With DFT (r2SCAN), we obtain for the (100) surface of Rh2PdSn (space group I4/mmm) (8.1 Å film) a mean nearest-neighbour distance of 2.690 Å, a film thickness (nucleus to nucleus) of 6.336 Å and a shortest interatomic distance d_min of 2.642 Å.
Calculations on the (10-10) Sc₄Ni₂ZnGa surface (space group R-3m) (6.6 Å film) with DFT (r2SCAN) yield a mean nearest-neighbour distance of 2.636 Å, a film thickness (nucleus to nucleus) of 5.469 Å and a shortest interatomic distance d_min of 2.346 Å.
Calculations on the (010) Ba₃Sr₂Pt surface (space group Immm) (12.3 Å film) with DFT (r2SCAN) yield a mean nearest-neighbour distance of 3.477 Å, a film thickness (nucleus to nucleus) of 9.576 Å and a shortest interatomic distance d_min of 3.015 Å.
Calculations on the (11-20) Ba₆Pd₂Zn surface (space group P-31m) (11.8 Å film) with DFT (r2SCAN) yield a mean nearest-neighbour distance of 3.135 Å, a film thickness (nucleus to nucleus) of 10.40 Å and a shortest interatomic distance d_min of 3.033 Å.